Calculated properties

## amorphous Si3N4 with 4.3 NH2 and 4.3 NH per nm², reaction N-[C2H6ClSi]* + Hf(NMe2)4 → N-Hf(NMe2)3* + [C2H6ClSi]NMe2 (Hf(NMe2)4 = tetrakis(dimethylamido)hafnium) at a full inhibitor layer of dichlorodimethylsilane (bound by SiMe2Cl2 + H* → SiC2H6Cl* + HCl; 2.6 per nm²), less one molecule per cell,, 1.16 nm² cell, gas at 10 Pa
transition-state theory on HSE06-D3(BJ)//r²SCAN+rVV10 results
remark: not checked against measurements; a higher saddle may lie on the way; an unconfirmed saddle; its edge-sharing tetrahedra may be unusually reactive; one patch of a glass that a learned potential made; the slab has a lower form; with estimated vibrations
decadic logarithm of the rate coefficient in s⁻¹ for reaction out of the adsorbed state at 250 °C: -20.9